DFT results

Compound  Space group  Case  Method  Remark  Result
rock salt magnesium oxide  -  Fe atom occupying a Mg lattice site (Fe_Mg), net spin moment: 4 μB for charge 0, 3 μB for charge -1  HSE06  such barriers missed their lab check, and real ones can be far lower  classical electron-capture energy barrier from the crossing of the configuration-coordinate curves, initial charge 0 0.10 eV; Marcus barrier for electron capture in charge state 0 0.10 eV
low-cristobalite SiO2(101) (single-silanol coverage: 4.9 nm⁻²)  -  band of the antisymmetric Mo-Cl stretch of Cl bonded to Mo (the lower in wavenumber of 2 such; one mode per cell) at the reacting site before the step O-MoCl4* + AlEt3 → O-MoEtCl3* + AlEt2Cl (earlier: MoCl5 binds at O-H and loses Cl as HCl), in-plane cell area of 1.6 nm²  PBEsol  -  avg. bond length (stretching bonds) 2.277 Å
aqueous equilibrium [Ce(C2H4O2)(OH)(H2O)7]³⁺ ⇌ [Ce(C2H3O2)(OH)(H2O)5]²⁺ + 2 H2O + H⁺  -  ligand, in any protonation state: acetate  ωB97M-V/SMD//B3LYP-D4 with 12 explicit outer waters  this method missed its lab check; the method's mean absolute error on like measurements is 1.6 log units  negative base-10 logarithm of the acid dissociation constant at 25 °C -0.1; standard reaction free energy ΔG° at 25 °C -0.8 kJ mol⁻¹
reaction 1/2 [Cu(Me-amd)]2(g) + 7/6 [AlCl3]2(g) + 7/2 H2(g) → CuAl2(s) + 1/3 AlH2(Me-amd)(g) + 2/3 CH3CHNCH3(g) + 2/3 HCN(g) + 7 HCl(g)  -  Me-amd: N,N'-dimethylacetamidinate  RPBE//rev-vdW-DF2  this method missed its lab check, putting depositions too far uphill  electronic reaction energy ΔEr 7.66 eV; ΔG_rxn (200 °C, each gas at 1 bar) 4.78 eV; ΔG_rxn (300 °C, each gas at 1 bar) 4.22 eV; ΔG_rxn (400 °C, each gas at 1 bar) 3.67 eV
Mo  Im-3m  cleavage through a sheet of Te on Mo sites in the (100) plane, 2.52 Te per nm² or 1 per 4 primitive cells of the plane, neutral cell, cut between atomic planes 1.58 Å apart  RPBE on rescaled r2SCAN geometries  the same calculation in r2SCAN missed its lab check; may be of another magnetic state  change in relaxed cleavage energy per tellurium atom (energy of segregation from the crystal to the cleaved surface, negative means embrittlement) -3.43 eV; relative change in relaxed work of separation with respect to the pure crystal -22.9 %
C on O's site with added H near the interface of amorphous SiO2 on amorphous InGaZnO4 (model 2)  -  1.9 Å into the amorphous InGaZnO4 from interface 1  HSE06  one site in one model; includes a wider rearrangement of the stack; an unsure charge correction; the passivant doesn't stay bonded at the defect; its depth differs with its charge; not checked against measurements  dissociation energy for release of a free H atom, EF = E_VBM of a-InGaZnO4 5.53 eV; binding energy with respect to atomic H (positive = exothermic binding) at EF = EV + Eg/2 of amorphous InGaZnO4 4.21 eV; dissociation energy for release of a free H atom, EF = E_CBM of a-InGaZnO4 2.90 eV
amorphous In-Ga-Zn oxide (In:Ga:Zn = 3:1:1)  -  O atom (bonded to 1 In, 1 Ga and 1 Zn; 2.53 Å from the defect) at interstitial H (charge -1; as H on metal; nearest metals In at 1.9 Å, In at 1.9 Å, Ga at 3.2 Å, Ga at 3.3 Å and Ga at 3.3 Å)  r2SCAN  such values missed their lab check; a learned potential made the glass; usually not the lowest form at this charge  nuclear quadrupole coupling constant C_Q of ¹⁷O 4.58 MHz; ηQ 0.85
hydroxylated (001) face of anatase-phase TiO2 bearing 4.7 terminal OH groups per square nanometer  -  F atom (bonded to Xe; accepting an H bond from O) of intact adsorbed XeF2, adsorbed at an areal density of 0.78/nm²  r2SCAN ΔSCF on r2SCAN+rVV10 geometries  its lab check passed, but had no case like this; the real surface's full reconstruction is left out; at best metastable, as a reacted form is lower; less sure, as electrons probably drifted into a level that the hole pulls down  F 1s binding energy (referenced to the vacuum level of the adsorbate-free surface, calibrated to one measured line) 690.62 eV
unsaturated bond on a C atom bonded to three Si atoms, close to the interface of SiO2 on the polar faces of 4H-SiC, model 3  -  0.7 Å into the 4H-SiC from interface 2, the C face, (000-1), of 4H-SiC against SiO2, total charge 0, reaction: C-H → bare C + H in a nearby bond  r2SCAN  one path at one site in one model; the bonds that change differ from those named; only H's modes are counted; the same calculation in HSE06 missed its lab check  zero-point energy contribution to the forward reaction barrier for hydrogen (¹H) -0.139 eV; zero-point vibrational energy (ZPVE) correction to the forward barrier height, deuterium case -0.098 eV; zero-point contribution to the barrier of the back reaction with hydrogen -0.128 eV; ΔZPE of the reverse barrier with deuterium -0.091 eV; zero-point energy contribution to ΔE of reaction, with hydrogen -0.010 eV; zero-point energy correction to the reaction energy, with deuterium -0.007 eV
adsorbed Cl atom on the Si-terminated NiSi2(111) surface precovered with 1.7 PF3/nm²  -  in-plane cell area 1.15 nm²  rev-vdW-DF2  an adsorbed state may be short-lived  total net Bader charge summed over the adsorbate atoms -0.73 e; adsorbate-induced work function change 0.19 eV; highest harmonic vibrational frequency of the adsorbate 306 1/cm
aqueous Sc(OH)2(H2O)-OSc(OH)2(H2O) + HCl reaction (Sc–O cleavage, Sc2O3 cluster model)  -  pathway with the new ligand coordinating to the metal first, 3 additional explicit waters, preformed etchant complex at 1 mol/L  ωB97M-V/SMD//B3LYP-D4  this method missed its lab check; the change with temperature is unreliable; the metal has fewer neighbors than in many solids, so may react far more easily than its film; the metal may hold too few waters; ωB97M-V's barriers on metals are below measured ones; forms with a further bridge, which can be much lower, were left out  Gibbs free energy of activation ΔG‡ at 80 °C for the greatest climb from the reactants or any previously reached minimum 50.0 kJ mol⁻¹; log₁₀(k_TST/s⁻¹) per bond (80 °C, [preassociated etchant] = 1 M) 5.5
a-SiO2 with OH:Si = 1:6 (Si36O75H6 cell)  -  reaction Si-O + CH3OH → Si-OCH3 + H-O of one molecule with one Si-O bond, one bond chosen for product stability, 1.61 Å long, coordination 4 O at the attacked Si and 2 Si at the leaving O, angle at that O 141°  rev-vdW-DF2 on r2SCAN+rVV10 geometries  barely checked against measurements; the glass is a bond-switching model; probably about 0.2 eV too low, to judge by coupled cluster on molecules  reaction barrier measured from the free molecule and the empty glass 0.46 eV; activation energy relative to the molecule's lowest-energy state next to the bond 0.74 eV
B4 zinc oxide  -  defect pair of a N atom occupying an O lattice site and the Li interstitial (N_O–Li_i), charge +1, spin 1/2, about Cs symmetry, nucleus: Zn with 3 O at 1.97 to 2.00 Å and 1 N at 1.98 Å, 1.98 Å from the atom with the most spin  DD-PBE0 on HSE06 geometries  the isotropic part lacks core polarization  isotropic part of the zinc-67 hyperfine coupling -10.2 MHz; axial component (A∥ − A_iso)/2 of the ⁶⁷Zn hyperfine tensor 3.67 MHz
bare (10-10) surface of AlN  -  ordered monolayer of the thiol C7H8S (R-SH → RS* + H*, R = benzyl, H* on a surface anion), 2.59 × 10¹⁴ molecules/cm², 2 per cell  rev-vdW-DF2  this kind of calculation missed its lab check; such changes were mostly too negative  work function change upon coating (vacuum level shift, no band bending) -0.91 eV
cubic hafnium nitride  #225  V_Hf–I complex  r2SCAN  not checked against measurements; the lowest interstitial has a host atom off its site, which may take a high barrier to reach; the small cell strains the interstitial, raising its energy  log10 of the vacancy concentration per host atom required to trap 50% of the I at 100 °C -93.2; log10 of the vacancy concentration per host atom required to trap 50% of the I at 400 °C -51.4; log10 of the vacancy concentration per host atom required to trap 50% of the I at 800 °C -32.1
HCOOH(a) → HCOO(a) + H(a) on the Ru(0001) surface with a preadsorbed chlorine density of 5.9 atoms/nm²  -  in-plane cell area 1.02 nm²  RPBE//rev-vdW-DF2  any barrier to entering the layer is left out  ETS − E(gas-phase reactant) 0.47 eV